First-principles data

LAK on r2SCAN geometries gives GaN in the P63mc structure containing 9.2×10²⁰ sulfur impurities per cubic centimeter on 2.08% of the nitrogen lattice positions (periodic neutral impurities, r2SCAN lattice of the undoped host, spin-orbit coupling neglected) (remark: not checked against measurements) a number of free electrons per dopant of 1.
DFT-r2SCAN predicts that β-Ga2O3 (C2/m) with Ce on 4.17% of the Ga sites (1.6×10²¹ cm⁻³) (periodic array of neutral dopants, site beside 6 O, at the undoped r2SCAN lattice, site symmetry m, no spin-orbit coupling) (remark: not checked against measurements; one dopant per cell can't show mixed charge states; dopant states pin the Fermi level, so the carrier count is an estimate) has a number of free electrons per dopant of 0.20.
HSE06 on r2SCAN geometries gives SnO2 (P42/mnm) with Cl on 2.08% of the O sites (1.1×10²¹ cm⁻³) (periodic array of neutral dopants, at the undoped r2SCAN lattice, site symmetry mm2, no spin-orbit coupling) (remark: not checked against measurements; another form is close in energy, and other methods may prefer it) a number of free electrons per dopant of 1.
LAK on r2SCAN geometries gives selenium-doped InP (F-43m) with a dopant concentration of 6.1×10²⁰ atoms/cm³ (3.12% of the phosphorus replaced) (ordered neutral dopants, r2SCAN+rVV10 lattice parameters of the pristine host, spin-orbit coupling neglected) (remark: not checked against measurements) a number of free electrons per dopant of 1.